First-principles data

Calculations on La₂AgCu₄Ge₃ (P4̄m2) with r2SCAN+SOC yield a N(E) within ~0.4 eV of EF of 0.393 states/eV per atom. Calculations on V_Ge (q = 0) (5-fold site) in LaAu₂Ge₂ (P4/nmm) (30-atom cell) with r2SCAN+SOC yield a N(E) within ~0.4 eV of EF of 0.391 states/eV per atom. Calculations on Hᵢ (q = 0) in W₃B (Cmcm) (24-atom cell) with BLYP yield a N(E) within ~0.4 eV of EF of 0.510 states/eV per atom. With PBEsol, we obtain for Pt_Ag (next to 3 Ga and 6 Sc) in ScAgGa (P31m) (1 in 9) a N(E) within ~0.4 eV of EF of 0.445 states/eV per atom. Calculations on a neutral Sr interstitial in SrMg2Sn2 (P4/nmm) (30-atom cell) with SCAN yield a N(E) within ~0.4 eV of EF of 0.182 states/eV per atom. With HSE06, we obtain for V_S (q = 0) (site 1 of 2) in BaLaMn₂S₅ (P4/mmm) (36-atom cell) (remark: not the ground state) a N(E) within ~0.4 eV of EF of 0.027 states/eV per atom, a DOS spin polarization near EF of 99.56 %, a total spin magnetic moment of the cell of 38 μB and a max. atomic spin moment ms of 4.405 μB. Calculations on Pt substituting for Pd (next to 7 Au and 3 Pd) in BaPd5Au7 (Imm2) (10% Pt) with r2SCAN yield a N(E) within ~0.4 eV of EF of 0.460 states/eV per atom. With PBEsol, we obtain for Ti_Zr in Hf₃Zr₂Ge₃ (P6₃/mcm) (1 in 8) a N(E) within ~0.4 eV of EF of 0.515 states/eV per atom. Calculations on V_Zr (q = 0) in Hf₃Zr₃CoSb₂ (P6̄2m) (27-atom cell) with HSE06 yield a N(E) within ~0.4 eV of EF of 0.633 states/eV per atom. With r2SCAN, we obtain for VFe2Pb3 (Cmmm) a N(E) within ~0.4 eV of EF of 0.597 states/eV per atom, a DOS spin polarization near EF of 5.38 % and a max. atomic spin moment ms of 2.755 μB. With r2SCAN+D3(BJ), we obtain for Ti substituting for Mo in V3Mo (Fm-3m) (1 in 8) a N(E) within ~0.4 eV of EF of 1.351 states/eV per atom. Calculations on Ni_Al (next to 10 Al) in LaMnAl₁₁ (P1̄) (1 in 22) with r2SCAN+rVV10 yield a N(E) within ~0.4 eV of EF of 0.419 states/eV per atom. Calculations on Sr₂PtAuAl₁₂ (I4/mmm) with LDA yield a N(E) within ~0.4 eV of EF of 0.242 states/eV per atom and a ΔH_mix relative to SrPtAl₆ (P4/mmm) and SrAuAl₆ (P4/mmm) of -6.615 meV/atom. Calculations on AgAl₄ (C2/m) with LDA yield a N(E) within ~0.4 eV of EF of 0.363 states/eV per atom. With HSEsol, we obtain for Al_Ge in Y₅Ge₃ (P6₃/mcm) (1 in 12) a N(E) within ~0.4 eV of EF of 0.414 states/eV per atom. With PBEsol, we obtain for Ta₂Nb₇ (C2/m) a N(E) within ~0.4 eV of EF of 1.377 states/eV per atom. With r2SCAN, we obtain for CsRu₂AsP (Cmcm) a N(E) within ~0.4 eV of EF of 0.483 states/eV per atom, an isotropic shear modulus μ (Hill approximation) of 29.02 GPa, a Young's modulus (Voigt–Reuss–Hill average) of 73.13 GPa, a ΔH_mix relative to CsRu₂As₂ (I4/mmm) and CsRu₂P₂ (I4/mmm) of -5.707 meV/atom, a Hill-averaged Poisson ratio of 0.260 and a longitudinal sound speed in the polycrystalline material of 3.816 km s⁻¹. Calculations on MgLa₂YCo (P4/mmm) with PBEsol yield a N(E) within ~0.4 eV of EF of 1.157 states/eV per atom. Calculations on Sn_Pt (site 3 of 3) in tetragonal Pt₃Al (P4/mbm) (1 in 24) with HSE06 yield a N(E) within ~0.4 eV of EF of 0.330 states/eV per atom. Calculations on MoNbSe4 (Pmma) with r2SCAN+D3(BJ) yield a N(E) within ~0.4 eV of EF of 0.529 states/eV per atom, an isotropic shear modulus μ (Hill approximation) of 28.69 GPa, a Young's modulus (Voigt–Reuss–Hill average) of 71.65 GPa and a Hill-averaged Poisson ratio of 0.248. With PBEsol, we obtain for V_Ag (q = 0) (site 2 of 2) in PdAg₂ (Pnma) (36-atom cell) a N(E) within ~0.4 eV of EF of 0.386 states/eV per atom. With PBEsol, we obtain for Cd substituting for Mg (site 1 of 2) in Mg2La (P63/mmc) (1 in 24) a N(E) within ~0.4 eV of EF of 1.074 states/eV per atom. With r2SCAN+D3(BJ), we obtain for TaMoS₂Se₂ (P3m1) a N(E) within ~0.4 eV of EF of 0.338 states/eV per atom. With LDA, we obtain for PdPS (P2₁3) a N(E) within ~0.4 eV of EF of 0.456 states/eV per atom. With vdW-DF3-opt2, we obtain for Bi_Se (next to 4 Cu) in ordered Cu₂Te₀.₅Se₂.₅ (Pmmn) (1 in 20) a N(E) within ~0.4 eV of EF of 0.552 states/eV per atom. Calculations on Hf5Pt3 (P63/mcm) with r2SCAN yield a N(E) within ~0.4 eV of EF of 0.768 states/eV per atom. With rVV10, we obtain for a neutral Te vacancy (site 3 of 5) in Zr2Pd3Te10 (P-1) (30-atom cell) a N(E) within ~0.4 eV of EF of 0.435 states/eV per atom. With MS-PBEl, we obtain for NiCu (R3̄m) a N(E) within ~0.4 eV of EF of 0.795 states/eV per atom, a DOS spin polarization near EF of -45.11 % and a max. atomic spin moment ms of 0.681 μB. Calculations on Hᵢ (q = 0) in Ti₃Ga (Pm3̄n) (32-atom cell) with PBEsol yield a N(E) within ~0.4 eV of EF of 1.261 states/eV per atom. With r2SCAN, we obtain for Co_Si (q = 0) in Sr₂RhCoSi₂ (P4̄m2) (24-atom cell) a N(E) within ~0.4 eV of EF of 0.584 states/eV per atom, a DOS spin polarization near EF of -11.17 % and a max. atomic spin moment ms of 2.071 μB. Calculations on B substituting for C (next to 5 Al) in Al4Zr2C5 (R-3m) (1 in 15) with AM05 yield a N(E) within ~0.4 eV of EF of 0.221 states/eV per atom. Calculations on Si substituting for Al in TiRuRhAl (F-43m) (1 in 8) with optB88-vdW yield a N(E) within ~0.4 eV of EF of 0.375 states/eV per atom.